When a two-dimensional structure of ZrS<sub>2</sub> (both in-plane lattice constants changed by +3%) is calculated with GFN1-xTB (tight binding) (remark: without LO-TO splitting), the highest zone-center phonon frequency is 334 cm-1.